N2H4(ad) → 2 NH2(ad) on Mo(110) (CH2CHCHCH2 precoverage: 1.8 nm⁻²), A = 1.12 nm²
functional: harmonic transition-state theory on rev-vdW-DF2
remark: this method missed its lab check on clean surfaces' barriers; the layer has a lower arrangement that the search missed
log10 of the forward rate constant in s⁻¹ at 200 °C: 10.8
log10 of the forward rate constant in s⁻¹ at 300 °C: 11.2
log10 of the forward rate constant in s⁻¹ at 400 °C: 11.5
lg(k_rev/s⁻¹) at 300 °C, site-normalised, unit coverages: -16.4